When an unsupported 4-cation-layer Hf0.5Zr0.5O2 (-111) slab cleaved from the monoclinic P21/c phase (alternating Hf and Zr planes, bare surfaces) is calculated with HSE06 on r2SCAN+rVV10 geometries (remark: not checked against measurements; the k-mesh can miss a band edge), the electron affinity (from the bulk band edge, mean of both faces) is 2.55 eV.

When an isolated slab with 6 metal-atom layers built from bulk ferroelectric Pca21 HfO2 in the (001) orientation (polar axis along c, 2 H2O adsorbed on each surface and 1 H⁺ transferred from the positive to the negative surface per 26 Å² cell) is calculated with one-shot HSE06 on r2SCAN+rVV10 orbitals and geometries (remark: not checked against measurements; sensitive to the arrangement of H; the k-mesh can miss a band edge), the electron affinity (from the bulk band edge, polarization's positive face) is 0.57 eV and the electron affinity (from the bulk band edge, polarization's negative face) is -0.19 eV.

When a t-ZrO2 (001) slab in vacuum (P42/nmc, 6 cation layers) (surface cell repeated 2 by 1, nothing adsorbed, indexed using cell edges of 3.6, 3.6 and 5.2 Å) is calculated with one-shot HSE06 on r2SCAN+rVV10 orbitals and geometries (remark: not checked against measurements; the k-mesh can miss a band edge), the electron affinity (from the bulk band edge, mean of both faces) is 3.03 eV.